Simulation summary

With GLLB-SC, we obtain for BeHgS2 (space group P-4m2) a directionally averaged hole effective mass (harmonic mean) of 0.389 m_e.

Calculations on CsScCdBr6 (space group P312) with DFT-LDA (remark: doubtful) yield a directionally averaged hole effective mass (harmonic mean) of 2.659 m_e.

With DFT-LDA, we obtain for In5GaSe3S3 (space group P3m1) a directionally averaged hole effective mass (harmonic mean) of 0.149 m_e.

Calculations on Mg2CdZnO4 (space group R-3m) with DFT-LDA (remark: doubtful) yield a directionally averaged hole effective mass (harmonic mean) of 1.077 m_e.

With MS1, we obtain for Mg2AuGaSe4 (space group I-42m) (remark: doubtful) a directionally averaged hole effective mass (harmonic mean) of 0.601 m_e.

Calculations on CdZnGeSe4 (space group I-4) with TASK (remark: doubtful) yield a directionally averaged hole effective mass (harmonic mean) of 0.437 m_e.

With r²SCAN, we obtain for Li3SbO4 (space group P-43n) (remark: doubtful) a directionally averaged hole effective mass (harmonic mean) of 1.681 m_e.

With GGA-PBEsol, we obtain for Cs2La2ZnCdSe6 (space group Amm2) a directionally averaged hole effective mass (harmonic mean) of 0.615 m_e, a modulus of rigidity (Hill average) of 9.10 GPa, a Young's modulus (Voigt–Reuss–Hill average) of 23.96 GPa, a ν_VRH of 0.317 and an aggregate compressional wave velocity VP of 2.579 km/s.

With GGA-PBEsol, we obtain for Mg2HgZnTe4 (space group R3m) a directionally averaged hole effective mass (harmonic mean) of 0.170 m_e, a modulus of rigidity (Hill average) of 13.85 GPa, a Young's modulus (Voigt–Reuss–Hill average) of 37.27 GPa, an elastic modulus C11 of 62.17 GPa and an elastic modulus C12 of 30.25 GPa.

Calculations on RbNaCa2AsSb (space group P4mm) with DFT-LDA yield a directionally averaged hole effective mass (harmonic mean) of 0.743 m_e.

Calculations on ordered Ga0.2Al0.8As (space group I-4m2) with TASK yield a directionally averaged hole effective mass (harmonic mean) of 0.279 m_e.

Calculations on MgInAlSe2S2 (space group C2) with r2SCAN+D4 yield a directionally averaged hole effective mass (harmonic mean) of 1.113 m_e, a maximum zone-centre phonon frequency ω_max of the modelled cell of 445.6 cm^-1 and a ΔE_mix vs. I-4 MgInAlSe4 and I-4 MgInAlS4 of 2.403 meV/atom.

Calculations on CuHg2GaTe3S (space group Cm) with HSEsol yield a directionally averaged hole effective mass (harmonic mean) of 0.141 m_e and a ΔE_mix vs. I-42m CuHg2GaTe4 and I-42m CuHg2GaS4 of 20.86 meV/atom.

Calculations on K2Mg2AsP (space group P2_1/m) (2/2 SL) with LAK (remark: doubtful) yield a directionally averaged hole effective mass (harmonic mean) of 0.785 m_e.

Calculations on PdTeO4 (space group C2/c) with GGA-PBEsol (remark: doubtful) yield a directionally averaged hole effective mass (harmonic mean) of 3.437 m_e.

With revTPSS, we obtain for post-aragonite SrCO3 (space group Pmmn) a directionally averaged hole effective mass (harmonic mean) of 1.669 m_e.

Calculations on CsLiZnTe2 (space group P3m1) with DFT-LDA yield a directionally averaged hole effective mass (harmonic mean) of 0.355 m_e.

Calculations on Cs2MgSiTe4 (space group I-42m) with GGA-PBEsol yield a directionally averaged hole effective mass (harmonic mean) of 0.506 m_e, a modulus of rigidity (Hill average) of 8.44 GPa, a Young's modulus (Voigt–Reuss–Hill average) of 21.82 GPa, an elastic modulus C11 of 29.80 GPa and an elastic modulus C12 of 10.25 GPa.

Calculations on Zn2Sn2Se3Te (space group Cm) with r²SCAN yield a directionally averaged hole effective mass (harmonic mean) of 0.442 m_e, a modulus of rigidity (Hill average) of 9.53 GPa, a Young's modulus (Voigt–Reuss–Hill average) of 24.03 GPa, a maximum zone-centre phonon frequency ω_max of the modelled cell of 246.2 cm^-1, a ν_VRH of 0.260 and an aggregate compressional wave velocity VP of 2.400 km/s.

Calculations on In2S2Se (space group Imm2) with r²SCAN yield a directionally averaged hole effective mass (harmonic mean) of 1.018 m_e.

With r²SCAN, we obtain for LiAgS (space group F-43m) a directionally averaged hole effective mass (harmonic mean) of 0.260 m_e.

With DFT-LDA, we obtain for Y2InAlS6 (space group R3) a directionally averaged hole effective mass (harmonic mean) of 0.497 m_e.

With MS0, we obtain for SrH4O2Br2 (space group C2/m) (remark: doubtful) a directionally averaged hole effective mass (harmonic mean) of 2.369 m_e.

With GGA-PBEsol, we obtain for In2Ga5P7 (space group R3m) a directionally averaged hole effective mass (harmonic mean) of 0.266 m_e, a modulus of rigidity (Hill average) of 44.39 GPa, a Young's modulus (Voigt–Reuss–Hill average) of 111.9 GPa, an elastic modulus C11 of 143.1 GPa and an elastic modulus C12 of 46.70 GPa.